Calculated properties

[DD-PBE0 on HSE06 geometries] rutile SnO2 (P4_2/mnm), mercury-for-tin substitution (HgSn), charge -1, spin 1/2, about C2h symmetry, nucleus: O with 3 Sn at 2.05 to 2.08 Å, 4.69 Å from the atom with the most spin, mean of 2 alike: isotropic ¹⁷O hyperfine constant A_iso = -8.64 MHz, axial component of the ¹⁷O hyperfine tensor, (A∥ − A_iso)/2 = -3.15 MHz, oxygen-17 quadrupole coupling constant (QCC) = 6.59 MHz, Voronoi atomic spin population ρ = 0.018 electrons
[HSE06 on r²SCAN geometries] a-InGaZnO (In:Ga:Zn = 1:3:6), O atom (bonded to 4 Zn at 1.95 to 2.12 Å), melt-quench model no. 7, without defects (remark: such values missed their lab check; a learned potential made the glass): C_Q (e²qQ/h) of ¹⁷O = 4.52 MHz
[RPBE ΔSCF on r²SCAN+rVV10 geometries] adsorbate-free Ag (111) facet, Al atom (in C2H6Al; bonded to 2 C, and to 3 Ag of the surface) of the adsorbed product of the step AlMe3 → AlMe2* + Me*, θ = 0.87 nm⁻² (remark: its lab check passed, but had no case like this; its calibration, in a metal, may not carry over; the product may have lower forms): Al 2p3/2 binding energy (referenced to the Fermi level, calibrated to one measured line) = 72.80 eV
[rev-vdW-DF2] α-cristobalite SiO2(101) with 4.9 single silanols per nm², band of the O-H stretch of weakly hydrogen-bonded OH bonded to Si (the higher in wavenumber of 2 such; one mode per cell) at the reacting site before the step O-SiMe3* + AlMe2(OiPr) → O-AlMe(OiPr)* + SiMe4 (earlier: SiMe3(NMe2) binds at O-H and loses NMe2 as HNMe2), 1.6 nm² cell (remark: such values missed their lab check in r2SCAN+rVV10): harmonic frequency ω = 3618 cm⁻¹
[binary-encounter-Bethe (BEB) theory on Hartree-Fock orbitals with an ωB97M-V threshold] gaseous AlMe2(CH2SiMe3), name: dimethyl(trimethylsilylmethyl)aluminium (remark: this method missed its lab check): total electron ionization (EI) cross-section maximum = 23.6 Å²
[r²SCAN on r²SCAN+rVV10 geometries] bare monoclinic-phase HfO2 (001) substrate, surface Hf atom (bonded to 6 O, and to N of the adsorbate; 1.1 Å below the adsorbate-free surface's top heavy atom) beside reacted SiMe3(NHSiMe3) (split into C3H10NSi (on Hf) and C3H9Si (on O)), θ = 0.95 nm⁻² (remark: the surface is metastable, as it has a lower form; other products may be lower): initial-state Bader charge of Hf (no core hole) = 2.61 e, Bader charge of Hf with the core hole (hole charge included) = 2.72 e
[r2SCAN] beta-SiC, gold-for-carbon substitution (AuC), q = +2, 1 unpaired spin (remark: rough, as its electronic state depends on the k-points; its structure depends on the supercell's size): Au displacement from the ideal lattice site = 0.23 Å
[CCSD(T) with measured sublimation enthalpies] reaction WO2Cl2(g) + 1/2 CH3CH2OH(g) → W(s) + CO2(g) + 2 HCl(g) + 1/2 H2O(g): ΔH(298 K) of reaction = 1.39 eV